Computed values

Si(110) with adsorbed H covering the rest of the surface, band of the rock of SiH3 bonded to Ge (2 modes per cell) at the reacting site before the step SiH3* → SiH* + H2(g) (at two bonded surface atoms (Ge-SiH3 and Ge-H)), 1.3 nm² surface cell
functional: PBEsol
remark: not checked against measurements
IR intensity per cell with the field normal to the surface: 1.7 km/mol

α-cristobalite SiO2(101) with 4.9 single silanols per nm², band of the O-H stretch of OH bonded to Si (2 modes per cell) at the reacting site before the step Hf-O-H* + ZrCl4 → Hf-O-ZrCl3* + HCl (earlier: HfCl4 binds at O-H and loses Cl as HCl, then H2O replaces the grafted group's Cl with OH, releasing HCl (three times)), 1.6 nm² cell
functional: PBEsol
remark: not checked against measurements; rough, from few k-points
total in-plane IR intensity per cell (both components added): 550 km/mol